First-principles data

ZnIrSbO6 (space group P42nm, #102) by r²SCAN => net magnetic moment μ 0.0 μB/atom
lanthanum rhodium platinum arsenide (LaRhPtAs2) (space group P4/nmm, #129) by r²SCAN => net magnetic moment μ 0.0 μB/atom
potassium copper plutonium oxide (K2CuPu3O12) (space group P-1, #2) by r²SCAN+U => net magnetic moment μ 0.3 μB/atom
Cu2CoMn3(PO4)6 (space group P1, #1) by r²SCAN+U => net magnetic moment μ 0.1 μB/atom
Y3GeC (space group Pnma, #62) by r²SCAN => net magnetic moment μ 0.2 μB/atom
thallium manganese scandium fluoride (TlMnScF6) (space group P312, #149) by r²SCAN+U => net magnetic moment μ 0.6 μB/atom
silver copper cadmium fluoride (AgCuCd2F8) (space group P-1, #2) by r²SCAN => net magnetic moment μ 0.0 μB/atom
Zr-Cu-Ga compound Zr4Cu3Ga (space group Pmm2, #25) by r²SCAN => net magnetic moment μ 0.1 μB/atom